Task: estimate the r2SCAN result for BiCuTe₂ (bismuth copper telluride) (P3m1, #156).
Answer: formation energy -0.16 eV/atom
Experimentally, BiCuTe2 (phase not stated) has a formation enthalpy of -61.3 kJ/mol, or -0.159 eV/atom (298 K, EMF).

Q: What does r²SCAN+rVV10 give for KLiCo2O4 (R-3m)?
A: The formation energy is -1.62 eV/atom.

Task: estimate the r2SCAN result for Rb₂BiH (rubidium bismuth hydride) (Pnma, #62).
Answer: formation energy -0.35 eV/atom

Q: What does r2SCAN give for intermetallic SrRhPb₃ (I4mm, #107)?
A: The formation energy is -0.40 eV/atom.

Q: What does r2SCAN give for MgF₂ (magnesium fluoride) (P3̄1m, #162)?
A: The formation energy is -3.79 eV/atom.
When MgF2 (sellaite, P42/mnm) is measured, the formation enthalpy is -1124.2 kJ/mol, or -3.8839 eV/atom (298.15 K).

Task: estimate the r²SCAN+rVV10 result for Sr₅Mg₁₃N₁₂ (strontium magnesium nitride) (P6̄2m, #189) (NM calculation).
Answer: formation energy -0.86 eV/atom

Q: What does r²SCAN+rVV10 give for SrCd₂Sb₂ (strontium cadmium antimonide) (P3̄m1, #164)?
A: The formation energy is -0.64 eV/atom.

Task: estimate the PBEsol result for PdInGaTe3 (P3m1).
Answer: formation energy -0.28 eV/atom

Q: What does r2SCAN give for Mg₃OsH₈ (magnesium osmium hydride) (C2, #5)?
A: The formation energy is -0.32 eV/atom.

Task: estimate the HSE06 result for RbCuO (rubidium copper oxide) (Pnma, #62).
Answer: formation energy -0.97 eV/atom

Q: What does r2SCAN give for CsGaSBr₂ (Pca2₁, #29)?
A: The formation energy is -1.38 eV/atom.

Task: estimate the r²SCAN+rVV10 result for RbKI2Br4 (P2/m).
Answer: formation energy -1.03 eV/atom

Q: What does r²SCAN+rVV10 give for LiSrBi₂Br (lithium strontium bismuth bromide) (P4/nmm, #129)?
A: The formation energy is -0.70 eV/atom.

Task: estimate the r²SCAN+rVV10 result for Hg₂Zn₃(CN)₄Cl₂ (C222, #21).
Answer: formation energy -0.03 eV/atom

Q: What does r²SCAN+D4 give for Al2ZrTe4Br2 (P-3m1)?
A: The formation energy is -0.92 eV/atom.

Task: estimate the r²SCAN+rVV10 result for Cd₂GeS₄ (I4̄2m, #121).
Answer: formation energy -0.62 eV/atom

Task: estimate the r²SCAN+rVV10 result for PtTl₂Se (platinum thallium selenide) (I4/mcm, #140).
Answer: formation energy 0.04 eV/atom

Q: What does r2SCAN give for SrTa₂S₄ (strontium tantalum sulfide) (Imm2, #44)?
A: The formation energy is -1.56 eV/atom.

Task: estimate the HSE06 result for ZnGeAsP (I2₁2₁2₁, #24).
Answer: formation energy -0.25 eV/atom

Task: estimate the r2SCAN result for intermetallic PaAu₂Cd (Fm3̄m, #225).
Answer: formation energy -0.40 eV/atom

Q: What does r²SCAN+rVV10 give for BaCuScS₃ (barium copper scandium sulfide) (Cmcm, #63)?
A: The formation energy is -1.92 eV/atom.

Task: estimate the PBE result for In₂TeSe₂ (Cm, #8).
Answer: formation energy -0.44 eV/atom

Task: estimate the r2SCAN result for intermetallic Tm₂Cd₄Zn₃ (C2/m, #12).
Answer: formation energy -0.31 eV/atom

Task: estimate the r²SCAN+rVV10 result for La₂SnS₄ (lanthanum tin sulfide) (Cc, #9).
Answer: formation energy -1.94 eV/atom